Calculated properties

PET-OMat-S+D3(BJ) (machine-learned potential) run on Sn2PtSe4S2 (C2/m) (remark: doubtful: it relaxed to a cell whose proportions differ from the given one's by over 8%) finished: bulk modulus B0 = 43 GPa
MACE-MPA-0 (machine-learned potential) run on Cd3Hg2SeTe4 (Imm2) finished: bulk modulus B0 = 35 GPa